Computed values

MgIn2SnO6 [Ibca] was studied in HSE06, where its magnetic moment equals 0.00 μB/atom.

Within r2SCANh, Al<sub>2</sub>GeTe [I-42d] is found to have an ion-clamped dielectric constant of 9.57, a min ω<sub>opt</sub>(Γ) of 79 cm^-1 and a highest Γ-point phonon frequency including LO–TO splitting of 407 cm^-1.

Na<sub>2</sub>AgAl<sub>4</sub>Si<sub>2</sub> [P4/nmm] was studied in r²SCAN, where its bulk modulus B<sub>0</sub> equals 52 GPa.

Fe<sub>2</sub>Co<sub>2</sub>NiAl [P-3m1] was studied in r²SCAN, where its cell volume per atom equals 11.6 Å3/atom.

CuAlF5 [C2/c] was studied in r2SCAN+U+rVV10, with HSE06's ε∞, where its highest Γ-point phonon frequency including LO–TO splitting equals 806 cm^-1 and its total width of the hyperbolic bands equals 391 cm^-1.

The (100) facet of ruarsite (RuAsS) [P2<sub>1</sub>/c] was studied in r²SCAN, where its E<sub>surf</sub> equals 1.27 J/m².

LiAl<sub>2</sub>VN<sub>4</sub> [Pmn2<sub>1</sub>] was studied in r²SCAN, where its formation energy equals -1.29 eV atom⁻¹.

Within r2SCAN with the gap of HSE06, with independent particles, TiWMo2O8 [Cmc21, No. 36] is found to have an Im(ñ) of the film at 633 nm of 0.00 and a film refractive index at 633 nm of 3.35.

NaMg<sub>7</sub>Fe<sub>4</sub>H<sub>24</sub> [P-43m] was studied in r²SCAN (remark: the magnetic order is undecided), where its maximum local moment m<sub>max</sub> equals 0.23 μ_B, its net magnetization equals 0.00 T, its magnitude of the spin polarization at the Fermi level equals 0.00 % and its FM stabilisation energy against the most favourable competing order equals 0.0 meV per magnetic atom.

Within a fit to the RPA's screening (on r2SCAN's bands), SrMg(TeO<sub>3</sub>)<sub>2</sub> [P2<sub>1</sub>/c] is found to have a screening wave vector of 1.34 Å⁻¹.

NaScTiO<sub>4</sub> [Pnma] was studied in an independent-particle absorption spectrum (r2SCAN, shifted to HSE06's gap), where its threshold energy hν for an absorption coefficient of 1 per micron equals 4.32 eV, its long-wavelength birefringence in the independent-particle approximation equals 0.131, its difference in optical absorption threshold between polarizations equals 0.21 eV, its long-wavelength refractive index (IPA) equals 2.07, its high-frequency dielectric constant ε<sub>∞</sub> in the independent-particle approximation equals 4.27 and its absorption coefficient at 589 nm equals 0.00 per μm.

Ta5As4 [I4/m] was studied in r2SCAN+rVV10, where its ρλ product equals 29.6 10⁻¹⁶ Ω m², its best-axis resistivity scaling figure of merit ρ<sub>0</sub> × λ equals 19.1 10⁻¹⁶ Ω m², its ρλ along the worst axis equals 40.6 10⁻¹⁶ Ω m² and its current spin polarisation (positive for majority spin) equals 0.00 %.

Within HSE06, KAcTe<sub>2</sub> [R-3m] is found to have a calculated band gap of 2.51 eV.

Within r²SCAN, Co<sub>2</sub>ZnGa [I4/mmm] is found to have a maximum local moment m<sub>max</sub> of 1.19 μ_B, a net magnetization of 0.00 T, a magnitude of the spin polarization at the Fermi level of 0.00 % and a FM stabilisation energy against the most favourable competing order of -35 meV per magnetic atom.

Within HSE06, Li2CuAgH4 [I-42m, No. 121] is found to have a calculated band gap of 1.63 eV.

Nb<sub>2</sub>In<sub>2</sub>CS<sub>2</sub> [R-3m] was studied in r²SCAN, where its current spin polarisation (positive for majority spin) equals 0.00 %, its lowest plasma frequency ω<sub>p</sub> along any direction equals 2.18 eV, its largest plasma energy ħω_p along any direction equals 6.23 eV, its ρλ product equals 17.3 10⁻¹⁶ Ω m², its best-axis resistivity scaling figure of merit ρ<sub>0</sub> × λ equals 12.8 10⁻¹⁶ Ω m² and its ρλ along the worst axis equals 55.7 10⁻¹⁶ Ω m².

Within r²SCAN, Ti2BeB3 [Imm2] is found to have a G of 223 GPa and a modulus of elasticity in tension of 500 GPa.

Within HSE06, NaLiCa<sub>4</sub>Sb<sub>2</sub>O<sub>2</sub> [P-4m2] is found to have a hole Fermi surface complexity factor (HSE06) of 2.4, a HSE06 hole effective mass along the lightest direction of 0.21 m_e, a HSE06 hole effective mass along the heaviest direction of 8.38 m_e, a HSE06 minimum direct VB1–VB2 splitting near the VBM of 0.33 eV, an assured hole Fermi surface complexity factor (HSE06) of 2.4 and an assured DOS mass m<sub>d</sub>* for holes from HSE06 of 0.55 m_e.

Within r²SCAN, Ba2PbGe2 [P4/mbm] is found to have a cell volume per atom of 32.5 Å3/atom.

Ac<sub>2</sub>O<sub>2</sub>(O<sub>2</sub>) [C2/m] was studied in r²SCAN, where its magnetic moment equals 0.00 μB/atom.

Within r²SCAN, Fe3NiPbSb12 [R-3] is found to have a cell volume per atom of 23.2 Å3/atom.

BiSbSe3 [Pnma] was studied in a photodiode's simulation (drift-diffusion, with HSE06's gap and carriers and r2SCAN's spectrum), where its photodiode f<sub>3dB</sub> equals 3.61 GHz, its product of 3 dB bandwidth and QE equals 2.69 GHz, its J<sub>sat</sub> equals 6701.9 A/cm² and its quantum efficiency η at λ = 940 nm equals 75 %.

Within r²SCAN, Hf<sub>4</sub>Te<sub>3</sub>Se<sub>5</sub> [Pm] is found to have a magnetic moment of 0.00 μB/atom.

Within r2SCAN+U, YTiO<sub>3</sub> [Pnma] is found to have a calculated density of 4.29 g/cm3 and a formation energy with respect to competing phases of 62 meV/atom.

Li<sub>4</sub>Cu<sub>2</sub>Te<sub>3</sub> [P-3m1] was studied in r2SCAN+D4, where its G equals 19 GPa and its modulus of elasticity in tension equals 49 GPa.

InMo3Te3 [P63/m] was studied in r²SCAN, where its magnetic moment equals 0.00 μB/atom.

Within r²SCAN, BaHgSn [P63/mmc] is found to have a bulk modulus B<sub>0</sub> of 36 GPa.

Within r²SCAN, sillimanite (Al<sub>2</sub>SiO<sub>5</sub>) [Pnma] is found to have a calculated density of 3.25 g/cm3, a formation energy with respect to competing phases of 5 meV/atom and an atomisation energy per atom of 6.45 eV atom⁻¹. In experiments on it, the density is 3.25 g/cm³ (fibrolite (sillimanite)).

ScZrB<sub>2</sub>N [R3m] (spin-orbit: if heavy) was studied in r²SCAN, where its ρ<sub>ph</sub>(300 K) along the best-conducting direction (r2SCAN, SOC-corrected where applicable) equals 16.05 μΩ·cm, its ρ<sub>max</sub>/ρ<sub>min</sub> over directions (r2SCAN, SOC-corrected where applicable) equals 1.26, its Ziman resistivity ρ<sub>e</sub>-ph at T = 77 K (r²SCAN plus SOC correction, if any) equals 0.63 μΩ·cm, its phonon-limited TCR at 300 K (r2SCAN, including any SOC correction) equals 0.538 % per K, its electron Drude lifetime τ<sub>D</sub> at T = 300 K from r2SCAN, with spin–orbit correction if any equals 25.6 fs and its unscreened free-carrier plasma energy (r2SCAN meta-GGA, any SOC correction included) equals 3.20 eV.

Within Ziman's formula (on r2SCAN's electron-phonon coupling, with PBEsol's spin-orbit correction), Ta<sub>2</sub>VRe<sub>2</sub> [Cmcm] is found to have a phonon-limited TCR at 300 K (r2SCAN, including any SOC correction) of 0.381 % per K.

NaC6 [Immm] was studied in r²SCAN, where its formation energy equals 0.03 eV atom⁻¹.

CaLaNb2O3N3 [Pm] was studied in HSE06, where its formation energy equals -2.16 eV atom⁻¹.